Simulation summary

the reaction SiH2I2* → SiH2I* + I* on Co/Si-terminated CoSi(100) precovered with 3.4 CO per nm², 1.17 nm² cell
functional: optB88-vdW//rev-vdW-DF2
remark: the same calculation in rev-vdW-DF2 missed its lab check on clean surfaces' barriers
reverse activation barrier from the separately adsorbed products: 1.04 eV
energy of the transition state relative to the gas-phase reactant: -1.92 eV
energy of the transition state less that on the clean surface, both relative to the gas: 0.37 eV

wurtzite GaN (P63mc), interstitial Au, charge 0, spin 1/2, about C1 symmetry, nucleus: N with 4 Ga at 1.90 to 1.96 Å, 1.9 Å from the atom with the most spin
functional: DD-PBE0 on HSE06 geometries
isotropic ¹⁴N hyperfine coupling a: 26.8 MHz
axial ¹⁴N hyperfine coupling b (A∥ = a + 2b): 3.53 MHz
quadrupole coupling eQVzz/h of ¹⁴N: -1.19 MHz
net spin on the atom (in its Voronoi cell): 0.071 electrons

the reaction Pt(CH3)F5* + H* → PtF5* + CH4* on Pt(111)
functional: RPBE//rev-vdW-DF2
remark: the saddle is only one stage's, and another may be higher; DFT didn't follow the whole path
activation barrier from the separately adsorbed reactants: 2.01 eV

amorphous InZnO_x (In/Zn = 5/1), O atom (bonded to 2 In and 2 Zn at 1.97 to 2.21 Å), quenched structure 5, no defects
functional: HSE06 on r2SCAN geometries
remark: such values missed their lab check; a learned potential made the glass
quadrupole coupling C_Q of ¹⁷O: 1.82 MHz